First-principles data

According to DFT (r2SCAN), Ru$_{2}$Al$_{3}$ [I4/mmm] (+1.5% axial strain in the [100] direction) (remark: doubtful: the average over energy may be far from the value at the Fermi level itself, and can even change the other way) has a density of states within about 0.2 eV of the Fermi level of 0.229 states/eV per atom. At the mBEEF level, MnFe$_{3}$Te$_{4}$ [P$\bar{4}$2m] (remark: doubtful: it includes the strain energy of another functional's geometry) shows an energy of formation of -0.1 eV per atom. At the DFT (PBEsol) level, PbCd2SnSe4 [Pmmm] shows a density of states within about 0.4 eV of the Fermi level of 0.177 states/eV per atom. According to MACE-MPA-0 (machine-learned potential), In$_{5}$P$_{2}$Bi$_{2}$Sb [C2] has a bulk modulus of 43 GPa. According to PET-OMAD-S (machine-learned potential), BiSbSe$_{3}$ [C2/m] (remark: doubtful: it relaxed to a cell whose proportions differ from the given one's by over 8%) has a lowest optical phonon at the zone centre (negative if imaginary) of -34.43 cm⁻¹. At the MACE-MPA-0 (machine-learned potential) level, TiNi$_{2}$Si$_{6}$ [P$\bar{3}$m1] shows a bulk modulus of 132 GPa. At the PET-OMat-S (machine-learned potential) level, Ti$_{2}$FePd$_{9}$ [P4/mmm] shows a volume of 15 Å³ per atom. According to hybrid DFT (HSE06), H$_{4}$MnAs$_{3}$NS$_{6}$ [R3] ((0001) plane strained biaxially by +1.5%) has a strain normal to the (0001) plane of -0.867 %. According to DFT (PBEsol), CeSF [P4/nmm] ((001) plane strained biaxially by +1.5%) (remark: doubtful) has a density of states within about 0.2 eV of the Fermi level of 2.498 states/eV per atom. At the SevenNet-0 (machine-learned potential) level, Ni2AuSn [Amm2] (remark: doubtful: it relaxed to a cell whose proportions differ from the given one's by over 8%) shows a volume of 15 Å³ per atom. At the LAK level, Mg$_{4}$IrPtAl$_{2}$ [P$\bar{6}$m2] shows a volume of 18 Å³ per atom. At the N12 level, AlGaS3 [R3m] shows a mean electronic relative permittivity of 7.216 and a long-wavelength refractive index (mean over directions) of 2.686. At the r2SCAN+D3(BJ) level, SnPt3Te8 [P-3m1] shows a volume of 26 Å³ per atom. At the hybrid DFT (HSE06) level, Ta$_{3}$Fe$_{2}$Au [P4/mmm] (in the unit cell of Zr$_{3}$Fe$_{2}$Au) (remark: doubtful: the cell isn't fully relaxed) shows a calculated band gap of 0.0 eV. At the DFT-LDA level, Nb$_{2}$PtAl$_{3}$ [P6$_{3}$/mmc] shows a calculated band gap of 0.0 eV. According to DFT (PBEsol), RuAl$_{2}$ [I4/mmm] (+2% axial strain in the [110] direction) has an energy relative to the unstrained cell of 4.948 meV/atom and a uniaxial stress, positive in tension of 5.825 GPa. According to SevenNet-0 (machine-learned potential), Mg$_{4}$Pt$_{2}$GaSn [P$\bar{6}$m2] (+0.5% axial strain in the [1$\bar{1}$00] direction) has a volume of 19 Å³ per atom. According to DFT (PBEsol), Zr$_{4}$Ir$_{4}$FeCoNi$_{2}$Al$_{4}$ [I$\bar{4}$2m] ((001) plane strained biaxially by +3%) has a lattice constant a of 6.350 Å, a lattice constant c of 11.96 Å, a density of 10.15 g/cm³, a mean distance to the nearest neighbour of 2.693 Å, a shortest distance from Ir to its first shell of neighbours of 2.694 Å and a longest distance from Ir to its first shell of neighbours of 2.703 Å. According to hybrid DFT (HSE06), RaAs$_{2}$O$_{6}$ [P$\bar{3}$1m] (+1.6% axial strain in the [1$\bar{1}$00] direction) (remark: doubtful) has a hole mass (harmonic mean over directions) of 1.867 m_e. According to mBEEF, Co$_{5}$Ni$_{2}$Ge$_{4}$ [P3m1] has a calculated band gap of 0.0 eV. At the HSE06+BSE level, Ba$_{2}$PbZr$_{3}$O$_{9}$ [C2] ((100) plane strained biaxially by +3.6%) shows a binding energy of the lowest direct exciton of 0.437 eV and a refractive index at 589 nm with excitons of 2.335. At the MACE-MPA-0 (machine-learned potential) level, MnTiZr$_{6}$ [P$\bar{6}$m2] shows an elastic constant C11 of 95.68 GPa, an elastic constant C12 of 105.2 GPa, an elastic constant C13 of 66.68 GPa, an elastic constant C33 of 146.7 GPa and an elastic constant C44 of 21.69 GPa. At the SG4 level, CaYPd4Si2P2 [P4mm] (+2% uniaxial strain along [110]) shows a density of states within about 0.2 eV of the Fermi level of 0.404 states/eV per atom, an energy relative to the unstrained cell of 1.956 meV/atom and a uniaxial stress, positive in tension of 1.971 GPa. At the hybrid DFT (HSE06) level, MgHgTe2 [Amm2] shows a volume of 35 Å³ per atom.